When perovskite RbNbO3 (stress-free, space group Amm2, pseudocubic axes a ≤ b ≤ c, single domain at 0 K and fixed strain) is calculated with r2SCAN+rVV10 with PBEsol's Born charges and ε∞ (remark: this method missed its lab check; the perovskite cell is probably only metastable; a very soft mode makes the permittivity uncertain along one axis; the soft mode is very sensitive to the pseudopotentials; the cell is polar, so this may be a frozen ferroelectric's response; one mode may be slightly unstable), the static permittivity along a is 1200, the static permittivity along b is 15.9 and the static permittivity along c is 15.9.